Computed values

Compound & Symmetry & System & Theory & Bulk modulus B [GPa] \\
\hline
Fe$_6$MnNi & Pmm2 & - & MEAM (force field) & 168 \\
TbPdAl$_{5}$ & P4/mmm & - & hybrid DFT (HSE06) & 95 \\
Cd$_6$S$_7$SeZn$_2$ & P3m1 & - & SevenNet-0 (machine-learned potential) & 54 \\
Al2 Co2 Cu1 Ir1 Mn2 & Fmm2, no. 42 & - & SevenNet-0 (machine-learned potential) & 146 \\
GaHfNbTi & P4mm & fixed HfTiNbSn cell & DFT (PBEsol) & 90 \\
AgCsNa$_2$O$_2$ & I4/mmm & - & DFT (LDA) & 50 \\
CrPtRuV & Pmmm & - & MACE-MPA-0 (machine-learned potential) & 204 \\
C$_5$CrSi$_3$W & P3m1 & - & PET-OMat-S (machine-learned potential) & 187 \\
PPd$_2$ & Cmc2$_1$ & - & DFT (r2SCAN) & 149 \\
RbNa2Bi & Pmmn & - & MACE-MPA-0 (machine-learned potential) & 13 \\
AgTa$_2$ & Fmmm & fixed Ta$_2$Zn cell & PET-MAD-S 1.6 (machine-learned potential) & 199 \\
C$_8$Nb$_3$Si$_5$ & P3m1 & - & SevenNet-l3i5 (machine-learned potential) & 194 \\
SrPdF6 & R-3 & - & DFT (LDA) & 50 \\
CaCoNiSn$_2$ & I$\bar{4}$m2 & - & DFT (r2SCAN) & 75 \\
Hf$_2$N$_3$Sc & P$\bar{3}$m1 & - & PET-OMAD-S (machine-learned potential) & 234 \\
CdTe$_4$Zn$_3$ & I$\bar{4}$2m & - & Stillinger-Weber (force field) & 51 \\
F$_6$KSb & R$\bar{3}$ & - & DFT (PBEsol) & 14 \\
BaHfS$_4$ & C2/c & - & SevenNet-l3i5 (machine-learned potential) & 25 \\
AsHNaSc & P6$_3$mc & - & DFT (PBEsol) & 44 \\
Ga$_2$HfMg$_2$Rh$_2$Zr & Fmm2 & - & PET-MAD-S 1.6 (machine-learned potential) & 94 \\
Au2HgSnSSe3 & Cm & - & PET-OMAD-S (machine-learned potential) & 34 \\
Cd$_3$Cl$_3$Sb & Pm & - & PET-OMat-S (machine-learned potential) & 14 \\
CdSiAs2 & Ama2 & - & MACE-MPA-0 (machine-learned potential) & 53 \\
GdHS & P$\bar{6}$m2 & - & MACE-MPA-0 (machine-learned potential) & 85 \\
B$_2$BaBe$_2$F$_2$MgO$_6$ & P$\bar{3}$ & - & PET-OMat-S (machine-learned potential) & 100 \\
Al$_3$CoRh$_2$ & P4/mmm & - & DFT (r2SCAN) & 205 \\
La3Zn2N3P2 & I4/mmm & - & MACE-MPA-0 (machine-learned potential) & 91 \\
Ge$_4$Ru$_4$Zr$_3$ & Immm & - & PET-OMAD-S (machine-learned potential) & 178 \\
KGaGeO4 & I-4 & - & MACE-MPA-0 (machine-learned potential) & 46 \\
Cu2CoAl4 & P4/mmm & - & DFT (PBEsol) & 132 \\
Li$_2$Rb$_2$Se$_4$Zr & C222 & - & PET-MAD-S 1.6+D3(BJ) (machine-learned potential) & 19 \\
AgAl$_2$CuIr$_2$ & P4mm & - & PET-OMat-S (machine-learned potential) & 153 \\